SG4 predicts that PdV$_8$ (I4/mmm, no. 139) has an enthalpy of formation of -0.10 eV per atom.
DFT-LDA predicts that V$_2$Au$_2$MgBaO$_8$ (P$\bar{3}$, no. 147) has an enthalpy of formation of -2.26 eV per atom.